DFT results

r²SCAN gives phosphorus trapped by the titanium vacancy in AlCTi<sub>2</sub> (P6<sub>3</sub>/mmc) (remark: not checked against measurements; the lone vacancy reconstructs, with one Al atom moved from its own site to a site of Ti) a log10 of the vacancy-to-host-atom ratio at which half of the phosphorus is trapped at 100 °C of -39.4, a log10 of the vacancy-to-host-atom ratio at which half of the phosphorus is trapped at 400 °C of -22.3 and a log10 of the vacancy-to-host-atom ratio at which half of the phosphorus is trapped at 800 °C of -14.5.

r2SCAN+rVV10 on rescaled r2SCAN geometries gives phosphorus trapped by the silicon vacancy in iridium monosilicide (IrSi) (Pnma) (remark: not checked against measurements; the lowest interstitial has a host atom off its site, which may take a high barrier to reach; in the undisturbed crystal it would dissolve less, bind to vacancies more strongly and perhaps move faster) a log10 of the vacancy-to-host-atom ratio at which half of the phosphorus is trapped at 100 °C of -72.0, a log10 of the vacancy-to-host-atom ratio at which half of the phosphorus is trapped at 400 °C of -39.8 and a log10 of the vacancy-to-host-atom ratio at which half of the phosphorus is trapped at 800 °C of -24.9.

PBEsol on rescaled r2SCAN geometries predicts that phosphorus trapped by the tungsten vacancy in tungsten silicide (WSi<sub>2</sub>) (I4/mmm) (remark: not checked against measurements) has a log10 of the vacancy-to-host-atom ratio at which half of the phosphorus is trapped at 100 °C of -64.4, a log10 of the vacancy-to-host-atom ratio at which half of the phosphorus is trapped at 400 °C of -36.1 and a log10 of the vacancy-to-host-atom ratio at which half of the phosphorus is trapped at 800 °C of -23.0.